Calculated properties

(100) orthorhombic TiTcB<sub>2</sub> surface (Pnma) by r2SCAN -> surface energy γ 2.99 J/m2
(001) orthorhombic MnFe<sub>14</sub>Al surface (Cmmm) by r2SCAN -> surface energy γ 2.22 J/m2
(110) tetragonal In<sub>2</sub>SnO<sub>5</sub> surface (I4<sub>1</sub>/amd) by r2SCAN -> surface energy γ 1.19 J/m2
(110) tetragonal ZrTiN<sub>2</sub> surface (P4/mmm) by r2SCAN -> surface energy γ 1.45 J/m2
(100) orthorhombic BaLu<sub>2</sub>Te<sub>4</sub> surface (Pnma) by r2SCAN -> surface energy γ 0.44 J/m2
(201) melilite-type Ba<sub>2</sub>MgGe<sub>2</sub>O<sub>7</sub> surface by r2SCAN -> surface energy γ 0.96 J/m2
Y3Sb5O12 (I-43m), (211) surface by r2SCAN -> surface energy γ 0.88 J/m2
(10-11) trigonal Zr<sub>2</sub>N surface (P-31m) by r2SCAN -> surface energy γ 2.04 J/m2
(131) orthorhombic W<sub>3</sub>B surface (Cmcm) by r2SCAN -> surface energy γ 3.34 J/m2
NbI2Br2 (Immm), (010) surface by r2SCAN+rVV10 -> surface energy γ 0.16 J/m2
(101) inverse spinel Zn<sub>2</sub>SnO<sub>4</sub> surface (Imma) by r2SCAN+rVV10 -> surface energy γ 1.39 J/m2
(102) tetragonal AgMg<sub>2</sub>GaSe<sub>4</sub> surface (I-42m) by r2SCAN -> surface energy γ 0.47 J/m2